Calculated properties

Task: estimate the PET-OMAD-S (machine-learned potential) result for the magnesium cadmium sulfide MgCd3S4 (space group #160) (under biaxial strain of -4.5% in the (10-10) plane, other dimensions fixed).
Answer: lowest optical phonon at the zone centre (negative if imaginary) 22.22 cm⁻¹

Task: estimate the vdW-DF3-opt2 result for the W-Ru compound WRu (space group #146).
Answer: density of states within about 0.2 eV of the Fermi level 0.936 states/eV per atom

Q: What does HSE06 give for the Mg-Nb-Ag compound Mg2NbAg3 (space group #123)?
A: The density of states within about 0.2 eV of the Fermi level is 0.366 states/eV per atom.

Task: estimate the BEEF-vdW result for La2Ni2Zn (space group Immm) (remark: doubtful: it includes the strain energy of another functional's geometry).
Answer: formation energy -0.4 eV/atom

Task: estimate the PET-OMAD-S (machine-learned potential) result for La2Ru2GeSi (space group #99) (at 2 GPa).
Answer: volume 20 Å³/atom

Q: What does r2SCAN give for HfPt5 (space group P2/m)?
A: The density of states within about 0.4 eV of the Fermi level is 0.701 states/eV per atom and the highest zone-centre vibration of the computed cell is 179.0 cm⁻¹.

Q: What does PET-MAD-S 1.6 (machine-learned potential) give for the barium aluminum silver germanide BaAl2AgGe (space group #107)?
A: The volume is 23 Å³/atom.

Q: What does PET-OMAD-S (machine-learned potential) give for Ge4Sn2S4TeSe (space group #8)?
A: The shear modulus (Hill average) is 22.79 GPa, the Young's modulus (Hill average) is 57.86 GPa, the highest zone-centre vibration of the computed cell is 245.7 cm⁻¹, the energy of mixing from Ge2SnS2Se and Ge2SnS2Te in the P3m1 structure is 1.917 meV/atom, the Poisson's ratio (Hill average) is 0.270 and the longitudinal speed of sound in a polycrystal is 3.686 km/s.